Simulation summary

formula; symmetry; system; method; remark; result
rock-salt PbSe; Fm-3m; Ga on Pb's site, with the pure elements as reservoirs; r2SCAN+rVV10 with HSE06 band edges; not checked against measurements; "formation energy with Fermi level in mid gap 0.86 eV; most stable charge with Fermi level in mid gap 1 e"
diamond-cubic Ge; Fd-3m; C on Ge's site next to a vacancy of Ge, at the measured lattice, charge -2, spin 1, about Cs symmetry, nucleus: Ge with 4 Ge at 2.46 to 2.52 Å, 4.87 Å from the atom with the most spin, mean of 2 alike; DD-PBE0 on HSE06 geometries; the isotropic part lacks core polarization; "isotropic ⁷³Ge hyperfine coupling a -11.3 MHz; axial ⁷³Ge hyperfine coupling b (A∥ = a + 2b) -1.49 MHz"
hexagonal La2O3; P-3m1; Si on La's site next to Zr on La's site, charge +2, atom: Zr with 6 O at 2.10 to 2.20 Å, part of the defect; HSE06 ΔSCF on r2SCAN geometries; such values missed their lab check, which had only other elements; core-level Zr 3d binding-energy shift (relative to Zr on La's site at charge +1) 0.15 eV
reaction Al(CH3CH(CH2)CH3)(Cp)* → Al(CH3CH(CH2)CH3)* + (Cp)* on Al/Cu-terminated θ-CuAl2(101); -; -; r2SCAN+rVV10//rev-vdW-DF2; the same calculation in rev-vdW-DF2 missed its lab check; activation barrier from the adsorbed reactant 0.33 eV
fcc silver Σ9 (221)[1-10] symmetric tilt grain boundary; -; 80-site bicrystal supercell, smallest width 5.8 Å, 14 Å between boundaries, stretched along the boundary normal at 0 K with lateral dimensions fixed, 450 eV energy cutoff; DFT (PBEsol); "not checked against measurements; a rearranged structure's, as it gave way in part first, so it may depend much on the loading steps; usually a few % past an instability"; ideal tensile strength (the highest normal stress) 9.8 GPa
diamond cubic Si; #227; Au_Si–Cr_i pair, charge -1, spin 2, about Cs symmetry, nucleus: Cr with 9 Si at 2.48 to 2.80 Å and 1 Au at 2.59 Å, part of the defect and with the most spin; DD-PBE0 on HSE06 geometries; sensitive to the k-mesh; net spin on the atom (in its Voronoi cell) 3.363 electrons
gas-phase oxidative addition Rh(C2H4)Cp + H2S → RhH(C2H4)Cp(SH); -; -; ωB97X-D3(BJ); -; "Hirshfeld charge on the Rh in the first reactant 0.31 e; S-H distance (reacting bond in the second reactant) 1.34 Å; S-H Mayer bond order (reacting bond in the second reactant) 0.99; Hirshfeld charge on the S in the second reactant -0.13 e"
TiSi2(001) (Strukturbericht C54, clean surface); -; "Cl atom (in Cl2Sn; bonded to Sn, and to Ti of the surface; one of 2 alike) of reacted SnCl4 (split into Cl2Sn (on Si and Ti) and 2 × Cl (on Ti)), adsorption density 0.64 nm⁻²"; RPBE ΔSCF on r2SCAN+rVV10 geometries; "not checked against measurements; the thin slab distorts; the surface is metastable, as it has a lower form; other products may be lower"; core-level Cl 2p3/2 binding-energy shift (relative to Cl bonded to Sn in gaseous SnCl4, after adding the adsorbate-free surface's work function) -4.04 eV
isolated h-BN monolayer; -; one impact of a neutral 25 eV Xe atom, incident along the normal, on a line that passes 0.71 Å from B at the top and 0.73 Å from N at the top, slab at 0 K, at the moment of the greatest force on the projectile; r2SCAN molecular dynamics; one trajectory, not a mean; "force on the projectile 15.9 eV/Å; distance from the projectile to the nearest B atom 1.95 Å; depth of the projectile (below the host's highest atom, negative above it) -1.49 Å; kinetic energy of the projectile 12.42 eV"
the reaction ZrBr* → Zr* + Br* on Si-terminated ZrSi2(021) (axes c < a < b); -; -; rev-vdW-DF2; -; "Zr-Br distance in the transition state (breaking bond) 3.37 Å; magnitude of the transition state's imaginary frequency (rigid slab) 72 cm-1; net Bader charge on the adsorbate in the transition state 0.47 e; zero-point correction to the forward barrier -0.01 eV"
atomic H on RhSi(011) (MnP prototype, axes b < a < c, Si-terminated) precovered with 6.3 Cl per square nanometre; -; surface cell area 1.58 nm²; rev-vdW-DF2; -; shortest bond from adsorbate H to surface Rh 1.59 Å
argutite (GeO2); -; Zn_Ge, overall spin moment 2 μB when the defect charge is 0, 1 μB when it is -1, metastable arrangement when it is 0; HSE06 + one-dimensional multiphonon theory; "a real capture probably passes through an excited state; from an extrapolated curve; near or past the s-wave limit, so it only shows fast capture; such values missed their lab check badly, and real capture can be far faster"; "direct multiphonon capture cross-section at 300 K (hole capture at charge -1) 7.2e-14 cm²; direct multiphonon capture cross-section at 150 K (hole capture at charge -1) 7e-14 cm²; direct multiphonon capture cross-section at 450 K (hole capture at charge -1) 7.9e-14 cm²; direct multiphonon capture coefficient at 300 K (hole capture at charge -1) 7.5e-07 cm³/s; activation energy of the capture cross-section near 300 K (hole capture at charge -1) 0.01 eV"
HfO2/SiO2 on Si0.75Ge0.25(001) strained to Si; -; "Si atom (bonded to 2 O at 1.62 to 1.63 Å and 2 Ge at 2.36 Å; bonded to the added O; 0.4 Å into the Si0.75Ge0.25 from the Si0.75Ge0.25/SiO2 interface at the channel's lower face) at a Si dangling bond (backed by two Ge and one O) with added OH (charge 0; 0.4 Å into the amorphous SiO2 from the Si0.75Ge0.25/SiO2 interface at the channel's lower face) in a stack"; HSE06 ΔSCF; "atoms' shifts narrowly missed their lab check; one small model of the interface; the alloy is an ordered stand-in; the frozen core made Si's shifts 12% too large in test molecules"; core-level Si 2p binding-energy shift (relative to the same atom without the defect) 0.49 eV
monoclinic ZrO2; #14; Cu_Zr, N↑ − N↓ equivalent to 1 μB at q = 0 and 0 μB at q = -1; DD-r2SCAN; "the spin is unsure; a lower electronic state was found; from an extrapolated curve; such barriers missed their lab check, and real ones can be far lower"; classical capture barrier from the configuration-coordinate curves (electron capture at charge 0) 2.07 eV
amorphous ternary oxide containing gallium and zinc in a mole ratio of 2 to 1; -; O atom (bonded to 2 Ga and 1 Zn at 1.82 to 2.01 Å) (the lower in coupling of 2 such), pristine, quenched model 7; LAK on r2SCAN geometries; "such values missed their lab check; a learned potential made the glass"; quadrupole coupling C_Q of ¹⁷O -3.53 MHz
CuAu-ordered Ga0.5Al0.5As; -; Ir_Ga, ordered alloy, chemical potentials referenced to the elemental phases; r2SCAN with HSE06 band edges; not checked against measurements; "formation energy with Fermi level in mid gap 2.61 eV; most stable charge with Fermi level in mid gap 0.00 e"
WO3 (amorphous); -; one He atom; PBE0-D3(BJ) on r2SCAN+rVV10 geometries; "not checked against measurements; a learned potential made the glass; its cells are open ones, with large voids; in some cells the top is approximate, as no saddle converged, or counted from a lower form of the glass, or the barrier is only a lower bound for its path, or a lower path may be missing"; barrier to diffusion (highest point of the easiest path through the glass, relative to the lowest site, median over 3 cells) 0.02 eV
hydroxylated α-Al2O3(0001), with 15.3 bridging OH per nm²; -; "surface O atom (bonded to H and 2 Al, and to Ir of the adsorbate; donating an H bond to O; 0.1 Å above the adsorbate-free surface's top heavy atom; one of 2 alike) beside the adsorbed product of the step O-H* + Ir(acac)3 → O-Ir(acac)2* + Hacac, coverage 0.73 per nm²"; r2SCAN ΔSCF on r2SCAN+rVV10 geometries; "its lab check passed, but had no case like this; the product may have lower forms"; "core-level O 1s binding energy (from the vacuum level of the adsorbate-free surface, calibrated to one measured line) 536.12 eV; core-level O 1s binding-energy shift (relative to the substrate's own line) 1.88 eV; initial-state part of the O 1s shift (relative to the substrate's own line) 1.73 eV; final-state (screening) part of the O 1s shift (relative to the substrate's own line) 0.15 eV"
amorphous Ga-Zn oxide (Ga:Zn = 1:5); -; O atom (bonded to 2 Ga and 1 Zn at 1.82 to 2.00 Å), defect-free, quenched sample 7; r2SCAN with semicore states; "such values missed their lab check; a learned potential made the glass"; quadrupole coupling C_Q of ¹⁷O 4.75 MHz
polar o-Hf0.25Zr0.75O2 with 12.5% of the cations replaced by Ga and 3.12% of the O sites left vacant as compensation; -; 0 GPa, Zr21Hf7Ga4O62 quasirandom supercell, single configuration, single domain, 1-axis on the long axis, 3-axis on the polarization vector as defined from cubic fluorite; DFT (r2SCAN); "not checked against measurements; the polar phase is strongly distorted"; "piezoelectric constant e33 -1.35 C/m²; piezoelectric constant e31 -1.22 C/m²; piezoelectric constant e32 -1.83 C/m²; piezoelectric constant e15 -0.13 C/m²; piezoelectric constant e24 0.81 C/m²"
TiC; #225; migration of the Os interstitial; DFT (r2SCAN); not checked against measurements; "migration barrier (in all three dimensions) 1.05 eV; solution energy at the highest saddle (against bulk Os) 9.98 eV"
reactant complex of the gas-phase abstraction Pt(MeCp)(CH3)3 + O → Pt(MeCp)(CH2)(CH3)2 + OH; -; triplet electronic state; r2SCAN-D4//ωB97X-D3(BJ); not checked against measurements; enthalpy at 298 K relative to the separated reactants -105.7 kJ/mol
gaseous TeCl; -; name: tellurium monochloride; binary-encounter-Bethe (BEB) theory on G0W0 levels//ωB97X-D3(BJ); not checked against measurements; electron energy at the peak of the ionization cross section 56 eV
SiH2I2* → SiH2I* + I* on Ni-precovered Ni/Si-terminated NiSi(111) (7.8 Ni/nm²); -; surface cell area 1.16 nm²; harmonic transition-state theory on rev-vdW-DF2; "this method missed its lab check on clean surfaces' barriers; the surface itself rearranges; an adsorbate has partly split; an adsorbed state may be short-lived; it may split as it lands; the path may rise further; only an estimate, as no saddle converged; further bonds break past the saddle"; "log10 of the forward rate constant in s⁻¹ (200 °C) 11.9; log10 of the forward rate constant in s⁻¹ (300 °C) 12.0; log10 of the forward rate constant in s⁻¹ (400 °C) 12.0"